DFT results

Formula	System	Method	Remark	Mean bond distance of the stretching bonds [Å]
α-cristobalite SiO₂(101) surface with 4.9 OCH₃/nm²	band of the O-C stretch of CH3 bonded to O (mixed with the Si-O stretch of O bonded to C and Si; 8 modes per cell), cell area 1.6 nm²	rev-vdW-DF2	-	1.433
H-terminated Si(100)-(2×1) (one H per dimer atom)	band of the O-C stretch of CH3 bonded to O (mixed with the rock of CH3 bonded to O; one mode per cell) at the reacting site after the step Si-H* + Hf(MeCp)2Me(OMe) → Si-Hf(MeCp)2(OMe)* + CH4, cell area 1.2 nm²	rev-vdW-DF2	the product may have lower forms	1.398
hydroxylated α-Al2O3(0001), with 15.3 bridging OH per nm²	band of the symmetric C-H stretch of CH3 bonded to C (one mode per cell) at the reacting site after the step O-H* + Si(nPr)Cl3 → O-Si(nPr)Cl2* + HCl, 1.4 nm² cell	rev-vdW-DF2	the product may have lower forms	1.105